When the etch step F2(g) → F (on a further Si) + F (on a further Si and its neighbour Si), with the surface's Si-Si parted (the first reaction of F2 near the C-Si dimer bond of (*Si)2(*SiF)CF; C in place of the reacting Si atom) on Si(100)-2×1 with the dangling bond of every dimer atom saturated by one F (1.18 nm² cell) is calculated with RPBE//r²SCAN+rVV10 (remark: not checked against measurements), the reactant adsorption energy (negative if bound) is 0.17 eV and the energy of the product state with respect to the non-interacting reactants is -5.08 eV. We ran rev-vdW-DF2//r²SCAN+rVV10 on the reaction O-SiMe2(NMe2)* + iPrOH → O-SiMe2(OiPr)* + HNMe2 (co-reactant's ligand exchange; following O-H* + SiMe2(NMe2)2 → O-SiMe2(NMe2)* + HNMe2; the grafted Si is bonded to one O of the surface) on hydroxylated α-cristobalite SiO2(101) with 4.9 single silanols per nm² (1.63 nm² cell) (remark: not checked against measurements) and found that its adsorption energy before reaction (negative if bound) is -0.87 eV, its energy change on going from the separated reactants to the separated products is -0.36 eV, its energy change from the separated reactants to the separated products, at the energetically preferred site found is -0.39 eV, its reaction energy excluding product desorption (separated reactants to adsorbed products) is -0.71 eV and its desorption energy of the gaseous product is 0.34 eV.